Calculated properties

1. amorphous InGaZnO4 of low density (4.75 g/cm³), O atom (bonded to 2 Ga and 1 Zn; 1.61 Å from the defect) at an O vacancy holding two H (charge +2; as one H on metal and a hydroxyl; the missing O was bonded to 1 Ga and 2 Zn; nearest metals Ga at 1.8 Å, Zn at 2.5 Å, Zn at 2.8 Å, In at 3.1 Å and Ga at 3.7 Å): HSE06 on r2SCAN geometries (remark: such values missed their lab check; a learned potential made the glass) ¹⁷O C_Q 4.05 MHz